clean (2×1)-reconstructed Si0.75Ge0.25(001), reaction SiH3CH3(g) → SiH2CH3* + H* (dissociative adsorption) at the two atoms of one dimer (bare Si and bare Si), 2.41 nm² surface cell by HSE06-D3(BJ)//r2SCAN+rVV10 (remark: not checked against measurements; one random arrangement of the alloy) -> adsorption energy before reaction (negative if bound) -0.81 eV, reaction energy (from the separated reactants to the product) -2.37 eV
Cl-terminated Si(100)-(2×1) (one Cl per dimer atom), etch step (*Si)2CCl2 + HCl(g) → (*Si)CHCl2 + *SiCl (HCl breaking the C-Si back bond; once the site has reacted with 1 Cl2; C in place of the reacting Si atom), 1.18 nm² surface cell by HSE06-D3(BJ)//r2SCAN+rVV10 with a ωB97M-V cluster correction (remark: not checked against measurements; includes the strain of a crowded layer) -> adsorption energy before reaction (negative if bound) -0.15 eV, reaction energy (from the separated reactants to the product) -0.68 eV
otherwise hydrogen-covered Si0.5Ge0.5(001)-(2×1) surface, epitaxially strained to the Si lattice parameter (−2.0%), reaction Si2H6(g) → SiH3* + SiH3* (dissociative adsorption; SiH3 goes to the Si atom and SiH3 to the Ge atom) at the two atoms of one dimer (bare Si and bare Ge), 2.36 nm² surface cell by HSE06-D3(BJ)//r2SCAN+rVV10 (remark: not checked against measurements; one random arrangement of the alloy) -> adsorption energy before reaction (negative if bound) -0.75 eV, reaction energy (from the separated reactants to the product) -2.57 eV
beta-Si3N4 (0001) surface, 6.0 NH2/nm² + 6.0 NH/nm², reaction N-H* + RuCp2 → N-Ru(C5H5)* + CpH (first ligand exchange), 1.50 nm² surface cell by rev-vdW-DF2//r2SCAN+rVV10 (remark: not checked against measurements) -> adsorption energy before reaction (negative if bound) -0.49 eV, reaction energy (from the separated reactants to the separated products) 2.58 eV, reaction energy (from the separated reactants to the separated products, at the best site found) 1.96 eV, reaction energy (from the separated reactants to the adsorbed products, before desorption) 1.48 eV, desorption energy of the gaseous product 1.10 eV
a-SiO2 surface with an areal OH density of 4.1 × 10¹⁴ cm⁻², reaction O-H* + AlMe3 → O-AlMe2* + CH4 (first ligand exchange), 1.45 nm² supercell by rev-vdW-DF2//r2SCAN+rVV10 (remark: not checked against measurements; one patch of a glass that a learned potential made) -> adsorption energy before reaction (negative if bound) -0.98 eV, reaction energy (from the separated reactants to the separated products) -2.35 eV, reaction energy (from the separated reactants to the separated products, at the best site found) -2.55 eV, reaction energy (from the separated reactants to the adsorbed products, before desorption) -2.43 eV, desorption energy of the gaseous product 0.08 eV
bare InP(110), reaction SiH4(g) → SiH3* + H* (dissociative adsorption; SiH3 goes to the P atom and H to the In atom) at two bonded surface atoms (bare In and bare P), 1.47 nm² supercell by RPBE//r2SCAN+rVV10 (remark: not checked against measurements) -> adsorption energy before reaction (negative if bound) 0.10 eV, reaction energy (from the separated reactants to the product) -0.08 eV
bare rutile SnO2(110), reaction HfCl4 → HfCl3* + Cl* (dissociative adsorption), 1.29 nm² surface cell by RPBE//r2SCAN+rVV10 (remark: not checked against measurements; sensitive to the slab's thickness) -> adsorption energy before reaction (negative if bound) -0.97 eV, reaction energy (from the separated reactants to the product) -1.63 eV
YF3(010), ligand transfer F* + SiCl2(CH3)2 → Cl* + SiFCl(CH3)2, which hands Cl to a top Y atom (originally bonded to 8 F), 1.66 nm² cell by RPBE//r2SCAN+rVV10 (remark: not checked against measurements) -> adsorption energy before reaction (negative if bound) 0.38 eV, reaction energy (from the separated reactants to the separated products) -0.10 eV, reaction energy (from the separated reactants to the adsorbed products, before desorption) 0.28 eV, desorption energy of the gaseous product -0.38 eV
H-covered Ge(111), reaction SiH4(g) + H* → SiH3* + H2(g) (exchange with a surface group; the molecule's Si atom gives one of its own H atoms to the leaving group, and takes the surface's) at a surface Ge atom, 1.25 nm² cell by ωB97M-V//r2SCAN+rVV10 with a CCSD(T) cluster correction (remark: not checked against measurements) -> adsorption energy before reaction (negative if bound) -0.18 eV, reaction energy (from the separated reactants to the separated products) -0.29 eV, reaction energy (from the separated reactants to the adsorbed products, before desorption) -0.34 eV, desorption energy of the gaseous product 0.05 eV
H-terminated Si(001)-(2×1) except at the reaction site, reaction Ge2H6(g) → GeH3* + GeH3* (dissociative adsorption; GeH3 goes to the Si atom and GeH3 to the C atom) at the two atoms of one dimer (bare Si and bare C), 2.36 nm² surface cell by HSE06-D3(BJ)//r2SCAN+rVV10 (remark: not checked against measurements) -> adsorption energy before reaction (negative if bound) -0.60 eV, reaction energy (from the separated reactants to the product, at the best site found) -2.59 eV
hydroxylated monoclinic ZrO2(001) surface with a bridging OH density of 7.5 nm⁻², reaction O-H* + MoO2Cl2 → O-MoO2Cl* + HCl (first ligand exchange), 1.07 nm² surface cell by ωB97M-V//r2SCAN+rVV10 (remark: not checked against measurements) -> adsorption energy before reaction (negative if bound) -2.10 eV, reaction energy (from the separated reactants to the separated products) -1.50 eV, reaction energy (from the separated reactants to the adsorbed products, before desorption) -1.70 eV, desorption energy of the gaseous product 0.20 eV
HfO2(-111) (monoclinic, fluorinated surface, 18.3 F/nm²), ligand transfer F* + GeCl4 → Cl* + GeFCl3, which hands Cl to a top Hf atom (originally bonded to 5 F and 3 O), 1.31 nm² surface cell by HSE06-D3(BJ)//r2SCAN+rVV10 (remark: not checked against measurements; the starting site has a lower form; the surface is metastable, as it has a lower form) -> adsorption energy before reaction (negative if bound) -0.60 eV, reaction energy (from the separated reactants to the adsorbed products, before desorption) 0.09 eV, reaction energy (from the separated reactants to the separated products, in the surface's lowest form found) 0.45 eV
fluorinated α-Al2O3(0001) with 15.3×10¹⁴ F/cm², ligand transfer F* + SiCl2(CH3)2 → Cl* + SiFCl(CH3)2, which hands Cl to a top Al atom (originally bonded to 3 O and 3 F), 1.37 nm² surface cell by r2SCAN+rVV10 (remark: not checked against measurements) -> adsorption energy before reaction (negative if bound) -0.32 eV, reaction energy (from the separated reactants to the separated products, in the surface's lowest form found) 0.68 eV
(010) surface of fluorinated β-Ga2O3, 11.6 F atoms/nm², ligand transfer F* + SiCl4 → Cl* + SiFCl3, which hands Cl to a top Ga atom (originally bonded to 3 F and 2 O; already with 2 Cl in place of as many F), 1.37 nm² surface cell by HSE06-D3(BJ)//r2SCAN+rVV10 (remark: not checked against measurements; the surface is metastable, as it has a lower form) -> adsorption energy before reaction (negative if bound) -0.65 eV
OH-covered a-InGaZnO4 with 6.9 OH nm⁻², reaction O-Ti(OiPr)3* + H2O → O-Ti(OH)(OiPr)2* + iPrOH (co-reactant's ligand exchange; following O-H* + Ti(OiPr)4 → O-Ti(OiPr)3* + iPrOH; the grafted Ti is bonded to one O and one OH of the surface), 1.16 nm² surface cell by ωB97M-V//r2SCAN+rVV10 (remark: not checked against measurements; one patch of a glass that a learned potential made) -> adsorption energy before reaction (negative if bound) -0.93 eV, reaction energy (from the separated reactants to the separated products) 0.14 eV, reaction energy (from the separated reactants to the separated products, at the best site found) 0.08 eV, reaction energy (from the separated reactants to the adsorbed products, before desorption) -0.41 eV, desorption energy of the gaseous product 0.56 eV
monolayer h-BN, reaction HfCl4 → HfCl3* + Cl* (dissociative adsorption), 1.35 nm² supercell by r2SCAN+rVV10 (remark: not checked against measurements) -> adsorption energy before reaction (negative if bound) -0.41 eV, reaction energy (from the separated reactants to the product) 2.13 eV